Computed values

When trigonal WVS2Se2 (space group P-3m1) (on the lattice of WMoS2Se2) is calculated with LDA, the magnetic moment is 0.1 μB/atom. When NaAuClBr (space group R3m) is calculated with r2SCAN (remark: doubtful: the gap is so narrow that the bands may be inverted), the electron effective mass is 0.08 m_e.